First-principles data

crystal & method & remark & result \\
\hline
Ru(C2H5)Cp(CO) adsorbed on Ru(0001) & rev-vdW-DF2 & some starts fell apart, so it may be short-lived & longest C-C bond length in the adsorbate 1.52 Å; d(C–O) in the adsorbate 1.24 Å \\
Al(N(CH3)2)Cp adsorbed on Al-terminated Al3Ti(110) & rev-vdW-DF2 & - & longest C-C bond length in the adsorbate 1.45 Å; d(Al–C) in the adsorbate 2.15 Å \\
Ni/Si-terminated NiSi(111) with adsorbed cyclo-CH(SiI)CHCHCHCH & rev-vdW-DF2 & - & longest C-C bond length in the adsorbate 1.55 Å \\
cyclic C(CH2CH3)(SiH3)CHCHCHCH adsorbed on Si-terminated CoSi2(111) & rev-vdW-DF2 & - & longest C-C bond length in the adsorbate 1.54 Å; d(C–Si) in the adsorbate 1.95 Å; length of the longest Si-H bond within the adsorbed species 1.50 Å \\